Simulation summary

Crystal & Method & Remark & Result \\
\hline
TiO2(110) [P42/mnm] on top of 4H SiC(10-10) & r2SCAN+rVV10 with HSE06 band edges & - & valence band offset ΔEv (positive if lower in SiC) -1.33 eV; conduction band offset ΔEc (positive if lower in SiC) -1.10 eV \\
P-4m2 InGaAs2(112) [zincblende (110)] on R-3m RbDyO2(0001) & r2SCAN+rVV10 with HSE06 band edges & 4f levels left out & valence band offset ΔEv (positive if lower in RbDyO2) -0.271 eV; conduction band offset ΔEc (positive if lower in RbDyO2) -4.75 eV \\
cubic KMgF3(100) on top of cubic SnF3(100) & r2SCAN+rVV10 with HSE06 band edges & - & valence band offset ΔEv (positive if lower in SnF3) -1.59 eV; conduction band offset ΔEc (positive if lower in SnF3) 4.24 eV \\
cubic LiCl(100) on top of cubic YN(100) & r2SCAN+rVV10 with HSE06 band edges & - & valence band offset ΔEv (positive if lower in YN) -2.41 eV; conduction band offset ΔEc (positive if lower in YN) 4.41 eV \\
I41/amd TiO2(112) on P42/nmc HfO2(100) & r2SCAN+rVV10 with HSE06 band edges & - & valence band offset ΔEv (positive if lower in HfO2) -0.595 eV; conduction band offset ΔEc (positive if lower in HfO2) -3.31 eV \\
F-43m BN(110) on Fd-3m C(111), fit 3 & r2SCAN+rVV10 with HSE06 band edges & - & valence band offset ΔEv (positive if lower in C) -1.48 eV; conduction band offset ΔEc (positive if lower in C) -0.993 eV \\
tetragonal SnO2(100) on top of cubic ZnS(110) & r2SCAN+rVV10 with HSE06 band edges & - & valence band offset ΔEv (positive if lower in ZnS) -1.80 eV; conduction band offset ΔEc (positive if lower in ZnS) -2.35 eV \\
cubic CdS(110) on top of orthorhombic Ca2SnO4(010) & r2SCAN+rVV10 with HSE06 band edges & - & valence band offset ΔEv (positive if lower in Ca2SnO4) 1.61 eV; conduction band offset ΔEc (positive if lower in Ca2SnO4) -0.751 eV \\
rhombohedral RbLaO2(0001) on top of tetragonal Ca4P2O(001), lattice match 2 & r2SCAN+rVV10 with HSE06 band edges & - & valence band offset ΔEv (positive if lower in Ca4P2O) 0.997 eV; conduction band offset ΔEc (positive if lower in Ca4P2O) 3.71 eV \\
cubic MgAl2O4(110) on top of cubic ThO2(110) & r2SCAN+rVV10 with HSE06 band edges & - & valence band offset ΔEv (positive if lower in ThO2) -1.07 eV; conduction band offset ΔEc (positive if lower in ThO2) 0.173 eV \\
Fm-3m RbF(100) on Fm-3m PbTe(100) & r2SCAN+rVV10 with HSE06 band edges & - & valence band offset ΔEv (positive if lower in PbTe) -4.00 eV; conduction band offset ΔEc (positive if lower in PbTe) 3.36 eV \\
orthorhombic BiGaO3(010) on top of rhombohedral La4Ti3O12(0001) & r2SCAN+rVV10 with HSE06 band edges & - & valence band offset ΔEv (positive if lower in La4Ti3O12) 0.760 eV; conduction band offset ΔEc (positive if lower in La4Ti3O12) -0.794 eV \\
cubic Mg2Si(111) on top of cubic Li2S(111) & r2SCAN+rVV10 with HSE06 band edges & - & valence band offset ΔEv (positive if lower in Li2S) 2.57 eV; conduction band offset ΔEc (positive if lower in Li2S) -1.21 eV \\
orthorhombic Bi2GeO5(100) on top of cubic BN(110) & r2SCAN+rVV10 with HSE06 band edges & - & valence band offset ΔEv (positive if lower in BN) -1.40 eV; conduction band offset ΔEc (positive if lower in BN) -3.66 eV \\
rhombohedral IrF3(0001) on top of cubic Si(111) & r2SCAN+rVV10 with HSE06 band edges & - & valence band offset ΔEv (positive if lower in Si) -0.936 eV; conduction band offset ΔEc (positive if lower in Si) 1.18 eV \\
cubic LiF(100) on top of tetragonal PbF4(001) & r2SCAN+rVV10 with HSE06 band edges & - & valence band offset ΔEv (positive if lower in PbF4) 2.51 eV; conduction band offset ΔEc (positive if lower in PbF4) 10.6 eV \\